First-principles data

| compound | method | formation energy from the elements [eV/atom] |
|---|---|---|
| skutterudite cobalt triarsenide | GGA-PBE | -0.30 |